Calculated properties

Within DFT (r2SCAN), an O atom (bonded to 2 Ga and 1 Zn; 2.57 Å from the defect) at an O vacancy holding two H (charge 0; as two H on metals; the missing O was bonded to 1 In, 1 Ga and 1 Zn; nearest metals Zn at 2.6 Å, In at 2.6 Å, Ga at 2.7 Å, Zn at 2.9 Å and Zn at 3.2 Å) in low-density amorphous structure of InGaZnO4 at 5.53 grams per cubic centimetre (remark: not checked against measurements; a learned potential made the glass; with the core hole its sign may differ) is found to have an initial-state O 1s binding-energy shift (relative to its element's mean in the defect-free film) of 1.08 eV and an initial-state O 1s binding-energy shift (relative to the same atom without the defect) of 0.55 eV.